DFT results

[r2SCAN with HSE06 band edges] LaV2O6(IO3) [Pbcm], vanadium-on-La antisite defect: (+/0) level relative to the valence band maximum = 2.27 eV, (+/0) level's depth below the conduction band minimum = 1.68 eV, (0/−) level relative to the valence band maximum = 3.11 eV, (0/−) level's depth below the conduction band minimum = 0.84 eV
[r2SCAN with spin–orbit coupling] TiNi2Pd3 [Cmmm]: magnetic anisotropy constant K = 0.14 MJ/m³, MAE = 0.035 meV per magnetic atom
[r2SCAN meta-GGA] samarium(III) nitride [Fm-3m]: E_f = -1.7 eV/atom; vs observed: formation enthalpy -330 kJ/mol, or -1.71 eV/atom (rock salt)
[r2SCAN meta-GGA] Ca2CuAuN [P21/m]: EFG tensor eigenvalue Vzz for Au = -31.7 ×10²¹ V/m², EFG asymmetry parameter η at the Au site = 0.45
[r2SCAN meta-GGA] Sc6FeIr5 [Immm]: magnetic moment = 0.0 μB/atom
[r2SCAN with spin–orbit coupling] orthorhombic silicon diphosphide [Pbam]: intrinsic S at T = 600 K (DOS scattering model) = -724 μV K⁻¹
[r2SCAN meta-GGA] Mg2IrAu [P4/mmm]: magnitude of e²qQ/h at the Ir site = 206 MHz, frequency of the uppermost Ir NQR line = 103 MHz, EFG tensor eigenvalue Vzz for Au = 25.8 ×10²¹ V/m², EFG asymmetry parameter η at the Au site = 0.00, magnitude of e²qQ/h at the Au site = 342 MHz, frequency of the uppermost Au NQR line = 171 MHz
[r2SCAN meta-GGA] sodalite-type Ca4Al6O12Te, T/K = 300: frequency at 50% cumulative lattice thermal conductivity = 54 cm⁻¹